First-principles data

Task: estimate the r²SCAN result for tetragonal ZrAu in P4/mmm, no. 123.
Answer: reflectivity for light of wavelength 450 nm 44 %, reflectivity for light of wavelength 550 nm 48 %, reflectivity for light of wavelength 633 nm 57 % and reflectivity for light of wavelength 650 nm 60 %

Q: What does r²SCAN give for orthorhombic SrAgIn2 in Cmcm, no. 63?
A: The reflectivity for light of wavelength 450 nm is 60 %, the reflectivity for light of wavelength 550 nm is 59 %, the reflectivity for light of wavelength 633 nm is 58 % and the reflectivity for light of wavelength 650 nm is 58 %.

Q: What does r²SCAN give for tetragonal RuPtGa2 in P4/mmm, no. 123?
A: The reflectivity for light of wavelength 450 nm is 45 %, the reflectivity for light of wavelength 550 nm is 51 %, the reflectivity for light of wavelength 633 nm is 50 % and the reflectivity for light of wavelength 650 nm is 50 %.

Task: estimate the r²SCAN result for hexagonal YCdZn in P-62m, no. 189.
Answer: reflectivity for light of wavelength 450 nm 53 %, reflectivity for light of wavelength 550 nm 59 %, reflectivity for light of wavelength 633 nm 57 % and reflectivity for light of wavelength 650 nm 56 %

Q: What does r²SCAN give for tetragonal Cu5AgAu4 in P4/mmm, no. 123?
A: The reflectivity for light of wavelength 450 nm is 53 %, the reflectivity for light of wavelength 550 nm is 64 %, the reflectivity for light of wavelength 633 nm is 73 % and the reflectivity for light of wavelength 650 nm is 76 %.

Q: What does r²SCAN give for LaScCu2Ga2 in P-3m1?
A: The reflectivity for light of wavelength 450 nm is 47 %, the reflectivity for light of wavelength 550 nm is 44 %, the reflectivity for light of wavelength 633 nm is 49 % and the reflectivity for light of wavelength 650 nm is 48 %.

Q: What does r²SCAN give for Ca4Zn3Sn in R-3m?
A: The reflectivity for light of wavelength 450 nm is 52 %, the reflectivity for light of wavelength 550 nm is 56 %, the reflectivity for light of wavelength 633 nm is 58 % and the reflectivity for light of wavelength 650 nm is 58 %.

Q: What does r²SCAN give for rhombohedral Ca2LaPd9 in R-3m, no. 166?
A: The reflectivity for light of wavelength 450 nm is 55 %, the reflectivity for light of wavelength 550 nm is 57 %, the reflectivity for light of wavelength 633 nm is 59 % and the reflectivity for light of wavelength 650 nm is 60 %.